DFT results

r2SCAN gives a (111) slab of Ga$_{3}$Ti (Pm$\bar{3}$m, No. 221) (6.8 Å thick film) a mean distance to the nearest neighbour of 2.728 Å, a distance between the film's outermost nuclei of 4.995 Å and a shortest distance between two atoms of 2.639 Å.
PBE+D3(BJ) gives an isolated sheet of Nb$_{2}$O$_{5}$ (P2$_{1}$/m, No. 11) (number of layers: 1) (remark: doubtful) a hole mass (harmonic mean over directions) of 1.597 m_e.
LAK gives a (100) slab of Pb$_{3}$Se$_{2}$Te (Immm, No. 71) (8.9 Å thick film) an electron affinity of 3.6 eV.
PBE predicts that Pd substituting for Ni in NiAl (R-3m) (under +1.6% of biaxial strain in the (0001) plane ({111} on the underlying cubic axes), 1 in 16) has a density of states within about 0.4 eV of the Fermi level of 0.496 states/eV per atom.
MACE-MPA-0 (machine-learned potential) gives MgCd4STe4 (Cm) a lowest optical phonon at the zone centre (negative if imaginary) of 31.34 cm⁻¹.
PBE predicts that Ge$_{2}$ScSb$_{3}$Se$_{4}$Te$_{4}$ (C222, No. 21) has a volume of 29 Å³/atom.
AM05 gives the (001) surface of SrPtSi (P213) (6.5 Å film) (remark: doubtful: it includes the strain energy of another functional's geometry) a surface energy of 1.3 J/m2.
PBE gives a Sb substitutional on Te ($\mathrm{Sb_{Te}}$) in PtTe (R$\bar{3}$m, No. 166) (25% Sb-doped) a density of states within about 0.4 eV of the Fermi level of 0.489 states/eV per atom.